DFT results

| Crystal | Method | Nb-C distance in the transition state (breaking bond) [Å] | Magnitude of the transition state's imaginary frequency (rigid slab) [cm-1] | Net Bader charge on the adsorbate in the transition state [e] | Zero-point correction to the forward barrier [eV] |
|---|---|---|---|---|---|
| fragmentation of adsorbed Nb(CH3)3Cl2 into Nb(CH3)2Cl2 and CH3 adspecies on Si-terminated NbSi2(10-12) | rev-vdW-DF2 | 3.10 | 154 | -1.21 | -0.03 |